{"compound": "monoclinic tridymite (O2Si)", "space_group": "#9", "method": "r2SCAN meta-GGA", "hole mass (at 9° from a) [m_e]": 3.8, "hole mass (at 9° from the normal to the ab plane) [m_e]": 8.7, "hole mass (along b) [m_e]": 9.4}